| crystal | space group | functional | enthalpy of formation [eV per atom] |
|---|---|---|---|
| Ga3P2As | No. 115 | PBEsol | -0.37 |